crystal	case	theory	remark	result
amorphous In-Zn oxide (In:Zn = 1:1)	O atom (bonded to 3 In and 1 Zn; 3.46 Å from the defect) at an O vacancy (charge 0; the missing O was bonded to 1 In and 2 Zn; nearest metals In at 1.2 Å, Zn at 1.8 Å, Zn at 1.8 Å, In at 3.4 Å and Zn at 3.5 Å)	DFT-r2SCAN	not checked against measurements; a learned potential made the glass; with the core hole its sign may differ	initial-state ΔBE(O 1s) vs. the O mean in the defect-free film 0.35 eV; O 1s binding energy shift in the initial-state approximation, relative to the same atom without the defect 0.01 eV
amorphous In-Ga oxide (In:Ga = 2:1)	O atom (bonded to 1 In and 2 Ga; 3.85 Å from the defect) at an O vacancy holding one H (charge -1; as H on metal; the missing O was bonded to 4 In; nearest metals In at 2.1 Å, In at 2.2 Å, In at 2.3 Å, In at 2.4 Å and Ga at 2.7 Å)	DFT-r2SCAN	not checked against measurements; a learned potential made the glass; it may ionize in a larger cell; metals trap two of the electrons, and in HSE06 such forms are almost never as stable as charge +1; without the cell's charged background, about 0.2 eV higher per unit of positive charge; with the core hole its sign may differ	initial-state ΔBE(O 1s) vs. the O mean in the defect-free film -0.28 eV; O 1s binding energy shift in the initial-state approximation, relative to the same atom without the defect -0.04 eV
a-InZnO (In:Zn = 2:1)	O atom (bonded to 3 In and 1 Zn; 3.04 Å from the defect) at an O vacancy holding one H (charge +1; as H on metal; the missing O was bonded to 4 In and 1 Zn; nearest metals Zn at 2.1 Å, In at 2.3 Å, In at 2.3 Å, In at 2.5 Å and In at 2.7 Å)	DFT-r2SCAN	not checked against measurements; a learned potential made the glass; without the cell's charged background, about 0.2 eV higher per unit of positive charge; with the core hole its sign may differ	initial-state ΔBE(O 1s) vs. the O mean in the defect-free film 0.33 eV; O 1s binding energy shift in the initial-state approximation, relative to the same atom without the defect 0.04 eV
amorphous In-Ga-Zn oxide (In:Ga:Zn = 1:1:2)	O atom (bonded to 1 In, 1 Ga and 2 Zn; 3.01 Å from the defect) at interstitial H (charge -1; as a hydroxyl; nearest metals Zn at 2.4 Å, Zn at 2.5 Å, Zn at 2.6 Å, Zn at 2.7 Å and In at 2.8 Å)	DFT-r2SCAN	not checked against measurements; a learned potential made the glass; it may ionize in a larger cell; metals trap two of the electrons, and in HSE06 such forms are almost never as stable as charge +1; without the cell's charged background, about 0.2 eV higher per unit of positive charge; with the core hole its sign may differ	initial-state ΔBE(O 1s) vs. the O mean in the defect-free film 0.33 eV; O 1s binding energy shift in the initial-state approximation, relative to the same atom without the defect -0.11 eV
a-InGaO (In:Ga = 3:1)	O atom (bonded to 3 In; 3.23 Å from the defect) at an O vacancy (charge 0; the missing O was bonded to 4 In; nearest metals In at 1.5 Å, In at 2.2 Å, In at 2.2 Å, In at 2.5 Å and In at 3.7 Å)	DFT-r2SCAN	not checked against measurements; a learned potential made the glass; with the core hole its sign may differ	initial-state ΔBE(O 1s) vs. the O mean in the defect-free film -0.04 eV; O 1s binding energy shift in the initial-state approximation, relative to the same atom without the defect 0.06 eV
amorphous phase of In-Ga-Zn-O with 2:3:1 cation stoichiometry	O atom (bonded to 2 In and 1 Ga; 3.05 Å from the defect) at an O vacancy (charge +2; the missing O was bonded to 3 In; nearest metals In at 2.2 Å, In at 2.4 Å, In at 2.7 Å, Ga at 2.8 Å and Zn at 3.3 Å)	DFT-r2SCAN	not checked against measurements; a learned potential made the glass; without the cell's charged background, about 0.2 eV higher per unit of positive charge; with the core hole its sign may differ	initial-state ΔBE(O 1s) vs. the O mean in the defect-free film 0.05 eV; O 1s binding energy shift in the initial-state approximation, relative to the same atom without the defect 0.04 eV
a-InGaO (In:Ga = 1:2)	O atom (bonded to 1 In and 2 Ga; 3.21 Å from the defect) at interstitial H (charge +1; as a hydroxyl; nearest metals Ga at 2.5 Å, In at 2.6 Å, Ga at 2.6 Å, In at 2.7 Å and In at 2.9 Å)	DFT-r2SCAN	not checked against measurements; a learned potential made the glass; without the cell's charged background, about 0.2 eV higher per unit of positive charge; with the core hole its sign may differ	initial-state ΔBE(O 1s) vs. the O mean in the defect-free film 0.61 eV; O 1s binding energy shift in the initial-state approximation, relative to the same atom without the defect 0.03 eV
amorphous phase of In-Ga-Zn-O with 4:2:3 cation stoichiometry	O atom (bonded to 2 In and 1 Zn; 2.81 Å from the defect) at an O vacancy with one H 2.8 Å away (charge -1; as H on metal; the missing O was bonded to 3 In; the metals nearest to the vacant site are In at 1.9 Å, In at 2.0 Å, In at 2.5 Å, In at 3.1 Å and In at 3.2 Å)	DFT-r2SCAN	not checked against measurements; a learned potential made the glass; metals trap two of the electrons, and in HSE06 such forms are almost never as stable as charge +1; without the cell's charged background, about 0.2 eV higher per unit of positive charge; with the core hole its sign may differ	initial-state ΔBE(O 1s) vs. the O mean in the defect-free film -0.21 eV; O 1s binding energy shift in the initial-state approximation, relative to the same atom without the defect 0.12 eV
amorphous phase of In-Ga-Zn-O with 2:1:3 cation stoichiometry	O atom (bonded to 2 In and 2 Zn; 2.60 Å from the defect) at interstitial H (charge -1; as a hydroxyl; nearest metals In at 2.3 Å, In at 2.5 Å, Zn at 2.5 Å, Zn at 2.6 Å and Zn at 2.7 Å)	DFT-r2SCAN	not checked against measurements; a learned potential made the glass; metals trap two of the electrons, and in HSE06 such forms are almost never as stable as charge +1; without the cell's charged background, about 0.2 eV higher per unit of positive charge; with the core hole its sign may differ	initial-state ΔBE(O 1s) vs. the O mean in the defect-free film 0.30 eV; O 1s binding energy shift in the initial-state approximation, relative to the same atom without the defect 0.01 eV
amorphous In-Zn oxide (In:Zn = 1:5)	O atom (neighbours Zn at 1.94 Å (which has 3 O), Zn at 1.98 Å (4 O), Zn at 2.05 Å (4 O), Zn at 2.25 Å (3 O); 2.91 Å from the defect) at an O vacancy (charge 0; the missing O was bonded to 1 In and 3 Zn; nearest metals Zn at 1.5 Å, Zn at 2.0 Å, Zn at 2.4 Å, In at 2.5 Å and Zn at 3.1 Å)	DFT-r2SCAN	not checked against measurements; a learned potential made the glass; with the core hole its sign may differ	initial-state ΔBE(O 1s) vs. the O mean in the defect-free film -0.11 eV; O 1s binding energy shift in the initial-state approximation, relative to the same atom without the defect 0.19 eV
amorphous phase of In-Ga-Zn-O with 5:1:6 cation stoichiometry	O atom (bonded to 2 In and 1 Zn; 1.50 Å from the defect) at interstitial H (charge +1; as a hydroxyl; nearest metals In at 2.4 Å, Zn at 2.5 Å, In at 2.6 Å, In at 2.7 Å and In at 3.0 Å)	DFT-r2SCAN	not checked against measurements; a learned potential made the glass; without the cell's charged background, about 0.2 eV higher per unit of positive charge; with the core hole its sign may differ	initial-state ΔBE(O 1s) vs. the O mean in the defect-free film -0.22 eV; O 1s binding energy shift in the initial-state approximation, relative to the same atom without the defect 0.24 eV
amorphous phase of In-Ga-Zn-O with 3:2:1 cation stoichiometry	O atom (bonded to 3 In and 1 Ga; 2.91 Å from the defect) at an O vacancy (charge +2; the missing O was bonded to 3 In and 1 Ga; nearest metals In at 2.3 Å, In at 2.4 Å, Ga at 2.4 Å, In at 2.5 Å and Ga at 3.7 Å)	DFT-r2SCAN	not checked against measurements; a learned potential made the glass; without the cell's charged background, about 0.2 eV higher per unit of positive charge; with the core hole its sign may differ	initial-state ΔBE(O 1s) vs. the O mean in the defect-free film 0.51 eV; O 1s binding energy shift in the initial-state approximation, relative to the same atom without the defect 0.45 eV
amorphous Ga2O3	O vacancy holding one H (charge -1; with two electrons trapped on metals)	DFT-r2SCAN	not checked against measurements; a learned potential made the glass; without the cell's charged background, about 0.2 eV higher per unit of positive charge; with the core hole its sign may differ; some sites aren't minima in HSE06; some sites include a lasting rearrangement of the glass	initial-state O 1s core-level shift (CLS) in binding energy versus the same atoms in the pristine host, averaged first over O within a 4 Å radius of the defect and then over 27 defect sites -0.10 eV; ΔBE(O 1s) (initial state, with defect minus without for the same atoms, mean over O at r ≤ 4 Å from the defect, min over 27 sites) -0.26 eV; initial-state O 1s BE shift (avg. over O within 4 Å of the defect vs. same atoms without it, max. of 27 sites) 0.27 eV
a-InZnO (In:Zn = 5:1)	O atom (bonded to 2 In and 2 Zn; 3.76 Å from the defect) at interstitial H (charge -1; as a hydroxyl; nearest metals Zn at 2.4 Å, In at 2.6 Å, In at 2.6 Å, In at 2.7 Å and In at 2.9 Å)	DFT-r2SCAN	not checked against measurements; a learned potential made the glass; metals trap two of the electrons, and in HSE06 such forms are almost never as stable as charge +1; includes a lasting rearrangement of the glass; without the cell's charged background, about 0.2 eV higher per unit of positive charge; with the core hole its sign may differ	initial-state ΔBE(O 1s) vs. the O mean in the defect-free film -0.11 eV; O 1s binding energy shift in the initial-state approximation, relative to the same atom without the defect 0.15 eV
a-InGaO (In:Ga = 1:5)	O atom (bonded to 4 Ga; 3.89 Å from the defect) at interstitial H (charge -1; as H on metal; nearest metals Ga at 1.6 Å, Ga at 1.7 Å, Ga at 2.7 Å, Ga at 3.1 Å and Ga at 3.1 Å)	DFT-r2SCAN	not checked against measurements; a learned potential made the glass; usually not the lowest form at this charge; without the cell's charged background, about 0.2 eV higher per unit of positive charge; with the core hole its sign may differ	initial-state ΔBE(O 1s) vs. the O mean in the defect-free film 0.47 eV; O 1s binding energy shift in the initial-state approximation, relative to the same atom without the defect -0.41 eV
amorphous In-Ga-Zn oxide (In:Ga:Zn = 2:1:2)	O atom (bonded to 2 Ga and 1 Zn; 3.03 Å from the defect) at interstitial H (charge -1; as a hydroxyl; nearest metals Ga at 2.3 Å, Ga at 2.5 Å, Ga at 2.6 Å, Zn at 2.6 Å and In at 2.6 Å)	DFT-r2SCAN	not checked against measurements; a learned potential made the glass; metals trap two of the electrons, and in HSE06 such forms are almost never as stable as charge +1; includes a lasting rearrangement of the glass; without the cell's charged background, about 0.2 eV higher per unit of positive charge; with the core hole its sign may differ	initial-state ΔBE(O 1s) vs. the O mean in the defect-free film 0.20 eV; O 1s binding energy shift in the initial-state approximation, relative to the same atom without the defect -0.08 eV
a-GaZnO (Ga:Zn = 1:2)	O atom (bonded to 2 Ga and 1 Zn; 3.28 Å from the defect) at interstitial H (charge -1; as a hydroxyl; nearest metals Ga at 2.3 Å, Zn at 2.4 Å, Zn at 2.6 Å, Zn at 2.7 Å and Zn at 3.0 Å)	DFT-r2SCAN	not checked against measurements; a learned potential made the glass; metals trap two of the electrons, and in HSE06 such forms are almost never as stable as charge +1; includes a lasting rearrangement of the glass; without the cell's charged background, about 0.2 eV higher per unit of positive charge; with the core hole its sign may differ	initial-state ΔBE(O 1s) vs. the O mean in the defect-free film -0.13 eV; O 1s binding energy shift in the initial-state approximation, relative to the same atom without the defect -0.26 eV
amorphous phase of In-Ga-Zn-O with 10:1:1 cation stoichiometry	O atom (bonded to 3 In; to 3 In and 1 Ga without the defect; 2.04 Å from the defect) at an O vacancy (charge +2; the missing O was bonded to 2 In and 2 Zn; nearest metals Zn at 2.2 Å, In at 2.3 Å, In at 2.5 Å, Zn at 2.5 Å and In at 3.4 Å)	DFT-r2SCAN	not checked against measurements; a learned potential made the glass; without the cell's charged background, about 0.2 eV higher per unit of positive charge; with the core hole its sign may differ	initial-state ΔBE(O 1s) vs. the O mean in the defect-free film 0.21 eV; O 1s binding energy shift in the initial-state approximation, relative to the same atom without the defect -0.01 eV
amorphous phase of In-Ga-Zn-O with 1:4:1 cation stoichiometry	O vacancy (charge +2)	DFT-r2SCAN	not checked against measurements; a learned potential made the glass; without the cell's charged background, about 0.2 eV higher per unit of positive charge; with the core hole its sign may differ; most sites include a lasting rearrangement of the glass	initial-state O 1s core-level shift (CLS) in binding energy versus the same atoms in the pristine host, averaged first over O within a 4 Å radius of the defect and then over 34 defect sites 0.18 eV; ΔBE(O 1s) (initial state, with defect minus without for the same atoms, mean over O at r ≤ 4 Å from the defect, min over 34 sites) -0.12 eV; initial-state O 1s BE shift (avg. over O within 4 Å of the defect vs. same atoms without it, max. of 34 sites) 0.41 eV
amorphous In-Ga-Zn oxide (In:Ga:Zn = 1:2:1)	O atom (bonded to 1 In, 1 Ga and 3 Zn; 3.64 Å from the defect) at interstitial H (charge -1; as a hydroxyl; nearest metals Zn at 2.3 Å, Zn at 2.4 Å, Zn at 2.6 Å, Ga at 2.8 Å and Ga at 3.5 Å)	DFT-r2SCAN	not checked against measurements; a learned potential made the glass; metals trap two of the electrons, and in HSE06 such forms are almost never as stable as charge +1; includes a lasting rearrangement of the glass; without the cell's charged background, about 0.2 eV higher per unit of positive charge; with the core hole its sign may differ	initial-state ΔBE(O 1s) vs. the O mean in the defect-free film -0.04 eV; O 1s binding energy shift in the initial-state approximation, relative to the same atom without the defect -0.27 eV
amorphous phase of In-Ga-Zn-O with 2:1:1 cation stoichiometry	O atom (bonded to 2 In and 1 Zn; to 3 In and 1 Zn without the defect; 3.06 Å from the defect) at an O vacancy (charge +2; the missing O was bonded to 1 In and 2 Ga; nearest metals Ga at 1.7 Å, Ga at 2.2 Å, In at 2.3 Å, Zn at 3.1 Å and In at 3.3 Å)	DFT-r2SCAN	not checked against measurements; a learned potential made the glass; includes a lasting rearrangement of the glass; without the cell's charged background, about 0.2 eV higher per unit of positive charge; with the core hole its sign may differ	initial-state ΔBE(O 1s) vs. the O mean in the defect-free film -0.14 eV; O 1s binding energy shift in the initial-state approximation, relative to the same atom without the defect -0.33 eV
amorphous In-Ga-Zn oxide (In:Ga:Zn = 1:3:6)	O atom (bonded to 1 Ga and 2 Zn; 3.13 Å from the defect) at an O vacancy (charge +2; the missing O was bonded to 1 Ga and 3 Zn; nearest metals Zn at 2.0 Å, Zn at 2.0 Å, Ga at 2.2 Å, Zn at 2.8 Å and Ga at 3.0 Å)	DFT-r2SCAN	not checked against measurements; a learned potential made the glass; includes a lasting rearrangement of the glass; without the cell's charged background, about 0.2 eV higher per unit of positive charge; with the core hole its sign may differ	initial-state ΔBE(O 1s) vs. the O mean in the defect-free film 0.04 eV; O 1s binding energy shift in the initial-state approximation, relative to the same atom without the defect -0.09 eV
amorphous Ga-Zn oxide (Ga:Zn = 1:5)	O atom (bonded to 1 Ga and 2 Zn; 2.98 Å from the defect) at an O vacancy (charge 0; the missing O was bonded to 1 Ga and 3 Zn; nearest metals Zn at 1.4 Å, Zn at 1.8 Å, Zn at 1.9 Å, Ga at 3.0 Å and Zn at 3.4 Å)	DFT-r2SCAN	not checked against measurements; a learned potential made the glass; includes a lasting rearrangement of the glass; with the core hole its sign may differ	initial-state ΔBE(O 1s) vs. the O mean in the defect-free film -0.47 eV; O 1s binding energy shift in the initial-state approximation, relative to the same atom without the defect -0.08 eV
a-GaZnO (Ga:Zn = 1:1)	O atom (bonded to 2 Ga and 2 Zn; 2.80 Å from the defect) at an O vacancy holding one H (charge -1; as H on metal; the missing O was bonded to 2 Ga and 2 Zn; nearest metals Ga at 1.7 Å, Zn at 2.1 Å, Ga at 2.3 Å, Zn at 2.4 Å and Zn at 2.8 Å)	DFT-r2SCAN	not checked against measurements; a learned potential made the glass; it may ionize in a larger cell; metals trap two of the electrons; without the cell's charged background, about 0.2 eV higher per unit of positive charge; with the core hole its sign may differ	initial-state ΔBE(O 1s) vs. the O mean in the defect-free film 0.18 eV; O 1s binding energy shift in the initial-state approximation, relative to the same atom without the defect 0.05 eV
amorphous In-Ga oxide (In:Ga = 1:1)	O atom (bonded to 1 In and 2 Ga; 3.10 Å from the defect) at an O vacancy (charge +2; the missing O was bonded to 3 Ga; nearest metals Ga at 2.2 Å, Ga at 2.2 Å, Ga at 2.8 Å, Ga at 2.9 Å and Ga at 3.5 Å)	DFT-r2SCAN	not checked against measurements; a learned potential made the glass; without the cell's charged background, about 0.2 eV higher per unit of positive charge; with the core hole its sign may differ	initial-state ΔBE(O 1s) vs. the O mean in the defect-free film 0.50 eV; O 1s binding energy shift in the initial-state approximation, relative to the same atom without the defect 0.42 eV
amorphous In-Ga-Zn oxide (In:Ga:Zn = 4:1:1)	O atom (bonded to 2 In and 2 Ga; 3.98 Å from the defect) at two interstitial H from a split H2 (charge 0; as one H on metal and a hydroxyl; the metals nearest to either H are In at 1.8 Å, In at 2.6 Å, In at 2.6 Å, In at 2.6 Å and In at 2.7 Å)	DFT-r2SCAN	not checked against measurements; a learned potential made the glass; with the core hole its sign may differ	initial-state ΔBE(O 1s) vs. the O mean in the defect-free film 0.07 eV; O 1s binding energy shift in the initial-state approximation, relative to the same atom without the defect -0.10 eV
a-GaZnO (Ga:Zn = 5:1)	O atom (bonded to 2 Ga and 1 Zn; 1.94 Å from the defect) at interstitial H (charge -1; as a hydroxyl; nearest metals Ga at 2.5 Å, Zn at 2.5 Å, Ga at 2.6 Å, Ga at 2.7 Å and Ga at 2.9 Å)	DFT-r2SCAN	not checked against measurements; a learned potential made the glass; metals trap two of the electrons; without the cell's charged background, about 0.2 eV higher per unit of positive charge; with the core hole its sign may differ	initial-state ΔBE(O 1s) vs. the O mean in the defect-free film 0.11 eV; O 1s binding energy shift in the initial-state approximation, relative to the same atom without the defect 0.17 eV
amorphous phase of In-Ga-Zn-O with 3:1:1 cation stoichiometry	O atom (bonded to 3 In; 3.71 Å from the defect) at interstitial H (charge -1; as a hydroxyl; nearest metals Zn at 2.4 Å, Zn at 2.7 Å, In at 2.7 Å, In at 2.9 Å and In at 2.9 Å)	DFT-r2SCAN	not checked against measurements; a learned potential made the glass; metals trap two of the electrons, and in HSE06 such forms are almost never as stable as charge +1; includes a lasting rearrangement of the glass; without the cell's charged background, about 0.2 eV higher per unit of positive charge; with the core hole its sign may differ	initial-state ΔBE(O 1s) vs. the O mean in the defect-free film -0.66 eV; O 1s binding energy shift in the initial-state approximation, relative to the same atom without the defect -0.08 eV
amorphous In-Ga-Zn oxide (In:Ga:Zn = 1:3:2)	O atom (bonded to 1 In, 1 Ga and 1 Zn; to 1 In, 1 Ga and 2 Zn without the defect; 2.70 Å from the defect) at interstitial H (charge +1; as a hydroxyl; nearest metals Ga at 2.3 Å, Zn at 2.4 Å, Zn at 2.4 Å, Ga at 2.7 Å and Zn at 2.7 Å)	DFT-r2SCAN	not checked against measurements; a learned potential made the glass; without the cell's charged background, about 0.2 eV higher per unit of positive charge; with the core hole its sign may differ	initial-state ΔBE(O 1s) vs. the O mean in the defect-free film -0.18 eV; O 1s binding energy shift in the initial-state approximation, relative to the same atom without the defect -0.43 eV
a-GaZnO (Ga:Zn = 2:1)	O atom (bonded to 1 Ga and 2 Zn; 2.89 Å from the defect) at an O vacancy (charge +2; the missing O was bonded to 3 Ga; nearest metals Ga at 2.7 Å, Ga at 2.7 Å, Ga at 3.3 Å, Zn at 3.3 Å and Ga at 3.3 Å)	DFT-r2SCAN	not checked against measurements; a learned potential made the glass; without the cell's charged background, about 0.2 eV higher per unit of positive charge; with the core hole its sign may differ	initial-state ΔBE(O 1s) vs. the O mean in the defect-free film -0.53 eV; O 1s binding energy shift in the initial-state approximation, relative to the same atom without the defect -0.27 eV
amorphous In-Ga-Zn oxide (In:Ga:Zn = 5:1:3)	O atom (bonded to 1 In and 2 Zn; 4.00 Å from the defect) at interstitial H (charge +1; as a hydroxyl; nearest metals Ga at 2.5 Å, In at 2.6 Å, In at 2.6 Å, In at 2.9 Å and In at 3.1 Å)	DFT-r2SCAN	not checked against measurements; a learned potential made the glass; without the cell's charged background, about 0.2 eV higher per unit of positive charge; with the core hole its sign may differ	initial-state ΔBE(O 1s) vs. the O mean in the defect-free film -0.21 eV; O 1s binding energy shift in the initial-state approximation, relative to the same atom without the defect 0.03 eV
amorphous form of In$_2$O$_3$	O atom (neighbours In at 2.13 Å (which has 5 O), In at 2.13 Å (5 O), In at 2.26 Å (6 O), In at 2.27 Å (6 O)), pristine, quenched model 5	DFT-r2SCAN	not checked against measurements; a learned potential made the glass	initial-state ΔBE(O 1s) vs. the O mean in the defect-free film 0.55 eV